With GGA-PBE, we obtain for Ti₂AlC MAX phase (112̄0) (P6₃/mmc) (4.6 Å slab) a calculated band-gap energy of 0.00 eV. In the lab, bulk Ti2AlC (MAX phase, P63/mmc) shows a band gap of 0 eV (a metal, no gap).
With GGA-PBEsol, we obtain for BeCdZnSe₃ (P3m1) a calculated minimum vertical band gap of 1.066 eV.
With r²SCAN, we obtain for neutral V_P (site 4 of 5) in ordered Ga₀.₄Al₀.₆P (Cm) (30-atom simulation cell, with respect to the elemental phases) a formation enthalpy of 4.53 eV.
Calculations on TaV (Pm-3m) with WC yield an electronic density of states near the Fermi level (within about 0.4 eV) of 1.512 states/eV per atom.
Calculations on HfP (001) (Fm3̄m) (13.1 Å slab) with LDA (remark: doubtful: it includes the strain energy of another functional's geometry) yield a surface energy γ of 1.15 J m⁻².
With AM05, we obtain for ZrNF (110) (F4̄3m) (3.6 Å slab) an electron affinity χ of 2.01 eV.
With MACE-MPA-0 (machine-learned potential), we obtain for ordered GeTe₀.₇₅Se₀.₂₅ (R3m) a θD^el of 177.0 K.
With GGA-PBEsol, we obtain for In5Al3P2Sb6 (Pm) an a of 8.813 Å, a b lattice parameter of 4.388 Å and a unit cell dimension c of 12.36 Å.